At the r2SCAN meta-GGA level, cubic YHfCo4 in F-43m shows an absorption of a small sphere in water (400 to 700 nm) of 11 μm²/μm³ and an absorption of a small sphere in water (700 to 1350 nm) of 3.5 μm²/μm³. At the r2SCAN meta-GGA level, orthorhombic Pd6Ag2Au in Fmmm shows an absorption of a small sphere in water (400 to 700 nm) of 20 μm²/μm³ and an absorption of a small sphere in water (700 to 1350 nm) of 4.2 μm²/μm³. According to r2SCAN meta-GGA, LuAu3Al7 in R-3c has an absorption of a small sphere in water (400 to 700 nm) of 9.4 μm²/μm³ and an absorption of a small sphere in water (700 to 1350 nm) of 3.3 μm²/μm³. At the r2SCAN meta-GGA level, cubic V6NiPd in Pm-3 shows an absorption of a small sphere in water (400 to 700 nm) of 11 μm²/μm³ and an absorption of a small sphere in water (700 to 1350 nm) of 2.6 μm²/μm³. According to r2SCAN meta-GGA, tetragonal Ba3LaAg4 in P4/mmm has an absorption of a small sphere in water (400 to 700 nm) of 24 μm²/μm³ and an absorption of a small sphere in water (700 to 1350 nm) of 14 μm²/μm³. At the r2SCAN meta-GGA level, cubic WBe22 in Fd-3m shows an absorption of a small sphere in water (400 to 700 nm) of 13 μm²/μm³ and an absorption of a small sphere in water (700 to 1350 nm) of 4.4 μm²/μm³. According to r2SCAN meta-GGA, TbRh3C in Pm-3m has an absorption of a small sphere in water (400 to 700 nm) of 10 μm²/μm³ and an absorption of a small sphere in water (700 to 1350 nm) of 3.6 μm²/μm³. According to r2SCAN meta-GGA, Ba2Pd2In in C2/c has an absorption of a small sphere in water (400 to 700 nm) of 25 μm²/μm³ and an absorption of a small sphere in water (700 to 1350 nm) of 6.1 μm²/μm³. At the r2SCAN+rVV10 level, hexagonal Ca2Zn2I in P63/mmc shows an absorption of a small sphere in water (400 to 700 nm) of 40 μm²/μm³ and an absorption of a small sphere in water (700 to 1350 nm) of 6.9 μm²/μm³. According to r2SCAN meta-GGA, rhombohedral CrMnGaC in R3m has an absorption of a small sphere in water (400 to 700 nm) of 12 μm²/μm³ and an absorption of a small sphere in water (700 to 1350 nm) of 3.7 μm²/μm³. According to r2SCAN meta-GGA, rhombohedral Ca3Ag8Zn in R3m has an absorption of a small sphere in water (400 to 700 nm) of 38 μm²/μm³ and an absorption of a small sphere in water (700 to 1350 nm) of 2.8 μm²/μm³. According to r2SCAN meta-GGA, tetragonal BaPd6As2 in P4/mmm has an absorption of a small sphere in water (400 to 700 nm) of 22 μm²/μm³ and an absorption of a small sphere in water (700 to 1350 nm) of 5.0 μm²/μm³. According to r2SCAN meta-GGA, Mg4Pd2CuAg in R-3m has an absorption of a small sphere in water (400 to 700 nm) of 27 μm²/μm³ and an absorption of a small sphere in water (700 to 1350 nm) of 0.97 μm²/μm³. At the r2SCAN meta-GGA level, trigonal Hf4In2BN in P-3m1 shows an absorption of a small sphere in water (400 to 700 nm) of 15 μm²/μm³ and an absorption of a small sphere in water (700 to 1350 nm) of 4.6 μm²/μm³. At the r2SCAN meta-GGA level, MgAu2Zn in P4/mmm shows an absorption of a small sphere in water (400 to 700 nm) of 9.1 μm²/μm³ and an absorption of a small sphere in water (700 to 1350 nm) of 2.3 μm²/μm³. At the r2SCAN+rVV10 level, Y6GaTe5 in C2/m shows an absorption of a small sphere in water (400 to 700 nm) of 17 μm²/μm³ and an absorption of a small sphere in water (700 to 1350 nm) of 14 μm²/μm³. At the r2SCAN meta-GGA level, Hf5Ni2Pt in Ibam shows an absorption of a small sphere in water (400 to 700 nm) of 16 μm²/μm³ and an absorption of a small sphere in water (700 to 1350 nm) of 4.5 μm²/μm³. According to r2SCAN meta-GGA, orthorhombic NbAlB in Cmcm has an absorption of a small sphere in water (400 to 700 nm) of 7.3 μm²/μm³ and an absorption of a small sphere in water (700 to 1350 nm) of 7.2 μm²/μm³. According to r2SCAN meta-GGA, tetragonal Ca5MgZn in P4/mmm has an absorption of a small sphere in water (400 to 700 nm) of 53 μm²/μm³ and an absorption of a small sphere in water (700 to 1350 nm) of 6.0 μm²/μm³. At the r2SCAN+rVV10 level, monoclinic H2ICl2 in C2/c shows an absorption of a small sphere in water (400 to 700 nm) of 3.0 μm²/μm³ and an absorption of a small sphere in water (700 to 1350 nm) of 16 μm²/μm³. At the r2SCAN meta-GGA level, monoclinic Mg3Zn2As4 in C2/m shows an absorption of a small sphere in water (400 to 700 nm) of 4.1 μm²/μm³ and an absorption of a small sphere in water (700 to 1350 nm) of 1.9 μm²/μm³. According to r2SCAN meta-GGA, tetragonal Cu2NiSi in I-4m2 has an absorption of a small sphere in water (400 to 700 nm) of 21 μm²/μm³ and an absorption of a small sphere in water (700 to 1350 nm) of 6.5 μm²/μm³. According to r2SCAN meta-GGA, monoclinic Zr4Ir3Pt in Pm has an absorption of a small sphere in water (400 to 700 nm) of 11 μm²/μm³ and an absorption of a small sphere in water (700 to 1350 nm) of 5.4 μm²/μm³. According to r2SCAN meta-GGA, hexagonal Zr4InSnN2 in P-6m2 has an absorption of a small sphere in water (400 to 700 nm) of 15 μm²/μm³ and an absorption of a small sphere in water (700 to 1350 nm) of 5.8 μm²/μm³.